r²SCAN predicts that MnNi2Be (space group P4/mmm) has a largest atomic moment of 3.58 μB, a magnetisation of 0.00 T, a size of the spin polarisation at Fermi level of 0.0 % and a lead of parallel spins over the best other order of -170.9 meV per magnetic atom.
r²SCAN predicts that Ba4Mn3SiO12 (space group R-3m) has a largest atomic moment of 2.46 μB, a magnetisation of 0.14 T and a lead of parallel spins over the best other order of -70 meV per magnetic atom.